crystal & symmetry & method & result \\
\hline
NaIn2VCl6 & Pnnm & r2SCAN+U+rVV10 & quadrupole coupling size (In) 26.2 MHz; highest NQR line (In) 4.29 MHz; field gradient Vzz (V) 7.10 ×10²¹ V/m²; field gradient's asymmetry (V) 0.24; quadrupole coupling size (V) 8.93 MHz; highest NQR line (V) 1.90 MHz \\
Cu3Ag & C2/m & r²SCAN & absorption of a small sphere in water (400 to 700 nm) 31 μm²/μm³; absorption of a small sphere in water (700 to 1350 nm) 0.79 μm²/μm³ \\
BaPdAs2 & Cmcm & r²SCAN & density 6.92 g/cm³ \\
In6PuO12 & R-3 & r²SCAN & formation energy -2.0 eV per atom \\
BaTiSe2S & P4/mmm & r2SCAN+rVV10 & quadrupole coupling size (S) 3.47 MHz; highest NQR line (S) 1.73 MHz \\
Y6ScIn2 & C2/m & r²SCAN & plasma frequency 1.75 eV; rms Fermi velocity 2.53 ×10⁵ m/s; resistivity times mean free path 45.1 ×10⁻¹⁶ Ω m²; lowest plasma frequency 1.15 eV; highest plasma frequency 2.38 eV; resistivity times mean free path along best axis 28.3 ×10⁻¹⁶ Ω m² \\
LiHg3 & P6_3/mmc & r²SCAN & field gradient Vzz (Li) -0.02 ×10²¹ V/m² \\
Mg14NiBi & P-6m2 & r²SCAN & mean Bader basin volume (Mg) 12.8 Å³; mean Bader basin volume (Ni) 48.3 Å³; mean Bader basin volume (Bi) 51.0 Å³ \\